- Sc3HfPd4 [R-3m], (11-20) surface, 6.9 Å film: HSE06 theoretical bandgap energy 0.00 eV